When the reaction HfCl4 → HfCl3* + Cl* at a full inhibitor layer of (dimethylamino)trimethylsilane (bound by SiMe3(NMe2) → SiC5H14N* + ½ H2; 2.0 per nm²), less one molecule per cell, on clean tungsten (110) surface (surface cell area 1.48 nm²) is calculated with r2SCAN+rVV10, the Bader charge of the reacting W atom at the transition state is 0.09 e, the Bader charge of the reacting Hf atom at the transition state is 1.78 e and the Bader charge of the reacting Cl atom at the transition state is -0.69 e.

We ran PBE0-D3(BJ)//ωB97X-D3(BJ) on the gas-phase dissociative electron attachment e⁻ + SrMe → Sr + CH3⁻ (remark: not checked against measurements) and found that its thermochemical threshold energy at 0 K is 1.60 eV.

When the NiSi<sub>2</sub> (2 2 3) surface (fluorite structure, unreconstructed, vicinal to (111), terraces terminated by a complete Si-Ni-Si trilayer, third most stable edge termination in PBEsol at mid-range chemical potentials, lowest-coordinated atom 4-fold Ni, Si deficit of 1 per period relative to bulk plus terraces) is calculated with LDA on rescaled PBEsol geometries (remark: not checked against measurements), the surface energy (chemical potentials midway between the pure elements' limits) is 1.56 J/m2.

We ran B2GP-PLYP-D3(BJ)//ωB97X-D3(BJ) on the gas-phase dissociative ionization e⁻ + AlHI2 → AlI2⁺ + H + 2 e⁻ (remark: not checked against measurements) and found that its thermochemical threshold energy at 0 K is 10.39 eV.

When Ru<sub>4</sub>Si<sub>3</sub> in Pnma, #62 is calculated with optB88-vdW//rev-vdW-DF2, the harmonic enthalpy of formation at 298 K is -0.416 eV/atom.

When W_3 on clean GaAs(110) (lowest-energy configuration found, surface reaction allowed) is calculated with r2SCAN+rVV10 (remark: this method missed its lab check; it reacts with the surface, and a lower structure may well be missing), the binding energy per atom against isolated adatoms (positive if bound) is 1.67 eV, the energy per atom relative to the bulk metal is 2.66 eV and the binding energy per atom against free atoms (positive if bound) is 5.69 eV.

When an O atom (bonded to 2 In and 1 Ga; 3.80 Å from the defect) at an O vacancy (charge +2; the missing O was bonded to 3 In and 1 Ga; nearest metals In at 2.2 Å, Ga at 2.3 Å, In at 2.5 Å, In at 2.6 Å and Ga at 3.8 Å) in indium gallium oxide (amorphous, 1 In per 1 Ga) is calculated with HSE06 on r2SCAN geometries (remark: such values missed their lab check; a learned potential made the glass; the sign means little, as η is near 1), the quadrupole coupling C_Q of ¹⁷O is 6.32 MHz.

When loss of I⁺ from gas-phase VI<sub>3</sub>⁺ leaving neutral VI<sub>2</sub> is calculated with ωB97M-V//ωB97X-D3(BJ) (remark: not checked against measurements; includes a large, rough spin-orbit shift; unsure, as CCSD(T) disagrees), the dissociation energy at 0 K is 3.34 eV.

We ran LAK on r2SCAN geometries on the 24 Zn atoms in InGaZnO<sub>4</sub> (amorphous, quench rate = 3 K/ps) (defect-free quenched configuration #5) (remark: such values missed their lab check; a learned potential made the glass) and found that its mean size of the quadrupole coupling C_Q of ⁶⁷Zn (over all) is 22.2 MHz, its mean size of the quadrupole coupling C_Q of ⁶⁷Zn (over the 15 bonded to 4 O) is 23.4 MHz and its mean size of the quadrupole coupling C_Q of ⁶⁷Zn (over the 9 bonded to 5 O) is 20.4 MHz.

When SiH<sub>3</sub>(NiPr<sub>2</sub>) on clean Si(100)-p(2×2) with buckled dimers (adsorbed as the whole molecule, 0.85 per square nanometre) is calculated with ωB97M-V//r2SCAN+rVV10 (remark: the same calculation in r2SCAN+rVV10 missed its lab check; at best metastable, as a reacted form is lower in r2SCAN+rVV10), the adsorption energy (negative if bound) is -1.24 eV.

When a vacancy of Zn next to interstitial H in wurtzite ZnO in P63mc (in its lowest form at each charge) is calculated with DD-r2SCAN (remark: not checked against measurements), the relaxation volume (charge 0) is 1.7 Å³, the slope of the formation energy with tensile biaxial strain in the (001) plane (charge 0) is -17 meV/%, the slope of the formation energy with tensile strain under uniaxial stress along [100] (charge 0, minimum over orientations) is -15 meV/% and the slope of the formation energy with tensile strain under uniaxial stress along [100] (charge 0, maximum over orientations) is 4 meV/%.

We ran r2SCAN+rVV10 on Mo(110) + 0.5 ML O (2×1, 3-fold hollow) + 14.3 F(ads) per nm² (1.12 nm² supercell) (remark: a rebuilt layer, which a real surface needn't reach) and found that its mean Bader charge before the modification (surface Mo bonded to 2 F of the added atoms) is 0.37 e, its mean Bader charge after the modification (surface Mo bonded to 2 F of the added atoms) is 0.99 e, its mean length of the intact back bonds to Mo, O before the modification (surface Mo bonded to 2 F of the added atoms) is 2.657 Å and its mean length of the intact back bonds to Mo, O after the modification (surface Mo bonded to 2 F of the added atoms) is 2.694 Å.

When an SnS-type monolayer of SnS (at +1% biaxial strain, relaxed from a polar start) is calculated with r2SCAN+rVV10 (remark: not checked against measurements), the lattice constant along the armchair axis is 4.379 Å, the lattice constant along the zigzag axis is 4.004 Å, the thickness between its outer atomic planes is 2.94 Å, the polar displacement of the metals along the armchair axis is 0.458 Å, the in-plane 2D polarization is 350 pC/m and the effective charge of a metal atom over its polar displacement is 4.2 e.

When a surface O atom (bonded to 2 Hf, and to Mo of the adsorbate; 0.5 Å below the adsorbate-free surface's top heavy atom) beside intact adsorbed MoOCl4 on hydroxylated monoclinic HfO2(-111), with 2.3 terminal OH and 2.3 bridging OH per nm² (coverage 0.76 per nm²) is calculated with HSE06 ΔSCF on r2SCAN+rVV10 geometries (remark: its lab check passed, but had no case like this; partly dissociated, with a bond stretched by over 18%; a bond of the surface opens), the core-level O 1s binding energy (from the vacuum level of the adsorbate-free surface, calibrated to one measured line) is 536.27 eV and the core-level O 1s binding-energy shift (relative to the substrate's own line) is 1.07 eV.

We ran DD-RSH-CAM on a Ti interstitial (Ti<sub>i</sub>) in GaP (remark: a lower state may be missing; this method missed its lab check) and found that its lowest stable charge is 0.00 e.

When SiH<sub>2</sub>F<sub>2</sub>* on Ni/Si-terminated NiSi(111) is calculated with optB88-vdW//rev-vdW-DF2 (remark: the same calculation in rev-vdW-DF2 missed its lab check on binding energies), the harmonic free energy of adsorption at 10 Pa (200 °C) is 0.76 eV, the harmonic free energy of adsorption at 10 Pa (300 °C) is 0.97 eV and the harmonic free energy of adsorption at 10 Pa (400 °C) is 1.18 eV.

When the aqueous cleavage of the Si-O bond of Si(OH)2F-OSi(OH)3 (a cluster model of SiO2) by water (helped by NH4⁺) (plus 3 explicit H2O, etchant conc. 1 M, proceeding associatively) is calculated with ωB97M-V/C-PCM//B3LYP-D4 (remark: this method missed its lab check), the Gibbs energy barrier at 25 °C (largest rise from the reactants or any minimum reached first) is 67.1 kJ/mol and the log10 of the Eyring rate per bond in s⁻¹ (25 °C, 1 mol/L of etchant) is 1.0.

When a surface Ir atom (bonded to 9 Ir, and to F of the adsorbate; level with the adsorbate-free surface's top heavy atom; one of 2 alike) beside intact adsorbed TiF4 on adsorbate-free Ir(111) (θ = 0.98 nm⁻²) is calculated with r2SCAN+rVV10, the shortest bond length Ir-Ir is 2.67 Å, the longest bond length Ir-Ir is 2.79 Å and the bond length Ir-F (to the adsorbate) is 2.12 Å.

When the Ca + Sr system (two neutral atoms in free space) (energetically lowest electronic state obtained) is calculated with scalar-relativistic r2SCAN, the highest occupied orbital energy (1.2 Å apart) is -2.89 eV, the highest occupied orbital energy (1.3 Å apart) is -2.77 eV, the highest occupied orbital energy (1.4 Å apart) is -2.60 eV, the highest occupied orbital energy (1.5 Å apart) is -2.69 eV, the highest occupied orbital energy (1.6 Å apart) is -2.50 eV and the highest occupied orbital energy (1.8 Å apart) is -2.10 eV.

We ran PBE0-D3(BJ)//ωB97X-D3(BJ) on the gas-phase dissociative electron attachment e⁻ + MnI(CO) → Mn(CO)⁻ + I (remark: not checked against measurements) and found that its thermochemical threshold energy at 0 K is 2.71 eV.

When Hg at the Si position (Hg<sub>Si</sub>) in α-quartz SiO<sub>2</sub> (energetically preferred configuration in each charge state) is calculated with HSEsol (remark: not checked against measurements), the lowest principal value of the elastic dipole (positive if it expands the crystal) (charge -2, Fermi level at the valence band top) is 0.4 eV, the middle principal value of the elastic dipole (positive if it expands the crystal) (charge -2, Fermi level at the valence band top) is 2.6 eV and the highest principal value of the elastic dipole (positive if it expands the crystal) (charge -2, Fermi level at the valence band top) is 9.9 eV.

When a 4-layer stack of BN in Ab Bc Ca Ab stacking (bottom-up stacking notation, uppercase anions, clamped-ion calculation with symmetric dual-gate doping and 300 K carriers, vacuum potentials extrapolated to the plane halfway between the outermost atoms and taken as top minus bottom) is calculated with rev-vdW-DF2 (remark: the same calculation in r2SCAN+rVV10 missed its lab check), the electrostatic potential step with 3×10¹³ holes per cm² is 21.1 mV, the electrostatic potential step with 1×10¹³ holes per cm² is 145.7 mV, the electrostatic potential step with 0.3×10¹³ holes per cm² is 325.7 mV and the electrostatic potential step with no carriers is 415.6 mV.

We ran a collision-limit estimate on ωB97M-V//PBE0-D3(BJ) with Lindemann falloff on the gas-phase reaction Zn(C2H5)Br → ZnBr + C2H5 (remark: not checked against measurements) and found that its log10 of an upper bound on the rate constant in s⁻¹ (300 °C, in 100 Pa of N2) is -7.9.

When the etch step *AgBr + *Br → AgBr2(g) (the Ag is an adatom, and takes Br from the terrace) on Ag(111) + 3.5 Br nm⁻² (terrace) (1.15 nm² supercell) is calculated with r2SCAN+rVV10, the Ag-Br distance at the transition state (a bond that the reaction forms) is 3.25 Å, the Ag-Br distance at the transition state (a bond that the reaction breaks, shorter of two) is 2.76 Å, the Ag-Br distance at the transition state (a bond that the reaction breaks, longer of two) is 3.04 Å and the lower bound on the transition state's imaginary frequency is 32 cm-1.

We ran transition-state theory on ωB97M-V//r2SCAN+rVV10 on the reaction H2(g) + Cl* → H* + HCl(g) (exchange with a surface group; the two bonds swap partners) at a surface Ge atom next to Ge on chlorine-passivated silicon (001) surface with 2×1 periodicity (2.36 nm² supercell) (remark: not checked against measurements) and found that its log10 of the rate of crossing the barrier in s⁻¹ (from the gas at 1 Torr, per free site, 400 °C) is -9.6, its log10 of the rate of crossing the barrier in s⁻¹ (from the gas at 1 Torr, per free site, 600 °C) is -6.4, its log10 of the rate of crossing the barrier in s⁻¹ (from the gas at 1 Torr, per free site, 800 °C) is -4.4 and its log10 of the rate of crossing the barrier in s⁻¹ (from the gas at 1 Torr, per free site, 1000 °C) is -3.0.

We ran HSE06 on r2SCAN geometries on Fe on Ga's site at the threading mixed (a+c) dislocation in GaN in P6<sub>3</sub>mc, #186 (slip vector 1/3⟨11-23⟩, slip plane (1-100), line sense [0001], minimum-energy core found, single defect in a cell 10.4 Å long along the line) (remark: the same calculation in r2SCAN missed its lab check in Si; may not be converged with the cell's size; the clean core glided as it trapped holes) and found that its binding energy to the dislocation (positive if they attract, Fermi level 1 eV above the valence band) is 0.67 eV and its binding energy to the dislocation (positive if they attract, Fermi level 2.79 eV above the valence band) is 1.28 eV.

When the gas-phase dissociative ionization e⁻ + ZnF(acac) → ZnF + acac⁺ (rearranged) + 2 e⁻ (acac: acetylacetonato) is calculated with ωB97M-V//ωB97X-D3(BJ) (remark: not checked against measurements), the thermochemical threshold energy at 0 K is 12.35 eV.

We ran ωB97X-D3(BJ) on gaseous RhF(OH)⁻ (triplet, anion of: fluoro(hydroxo)rhodium) and found that its Rh-F distance is 1.962 Å, its Rh-O distance is 1.961 Å and its F-Rh-O angle is 179 degrees.

We ran CCSD(T)//ωB97X-D3(BJ) on the gas-phase dissociative ionization e⁻ + CrO2I2 → CrOI2⁺ + O + 2 e⁻ (remark: not checked against measurements; some of this molecule's thresholds have a large triples correction; a ground state's spin is unsure) and found that its thermochemical threshold energy at 0 K is 14.32 eV.

When the sublimation Sn3(Me)6S3(s) → Sn3(Me)6S3(g) (molecules packed in space group P43212, Z(primitive) = 4) is calculated with PBE0-D4//rev-vdW-DF2 (remark: the same calculation in rev-vdW-DF2 missed its lab check on differences between like compounds), the static sublimation energy (no vibrations) is 120.9 kJ/mol, the sublimation enthalpy at 298 K (estimated as the static energy minus 2RT) is 116.0 kJ/mol and the D4 dispersion part of the static sublimation energy is 134.7 kJ/mol.

We ran scalar-relativistic r2SCAN on an isolated pair of neutral Kr and Os atoms (lowest electronic state found, spin-unrestricted) and found that its net number of unpaired spins (1.4 Å apart) is 2, its net number of unpaired spins (1.5 Å apart) is 2, its net number of unpaired spins (1.6 Å apart) is 2, its net number of unpaired spins (1.8 Å apart) is 2, its net number of unpaired spins (2 Å apart) is 2 and its net number of unpaired spins (2.2 Å apart) is 4.

We ran r2SCAN on an O atom (neighbours Zn at 1.92 Å (which has 4 O), Zn at 1.97 Å (4 O), Zn at 2.03 Å (4 O), In at 2.22 Å (6 O); 2.7 Å from the defect) at an O vacancy holding two H (charge 0; as two H on metals; the missing O was bonded to 2 In and 2 Zn; nearest metals In at 2.1 Å, Zn at 2.2 Å, Zn at 2.3 Å, In at 2.3 Å and Zn at 3.3 Å) in indium zinc oxide (amorphous, 2 In per 1 Zn) (remark: not checked against measurements; a learned potential made the glass; with the core hole its sign may differ) and found that its initial-state O 1s binding-energy shift (relative to its element's mean in the defect-free film) is -0.27 eV and its initial-state O 1s binding-energy shift (relative to the same atom without the defect) is -0.29 eV.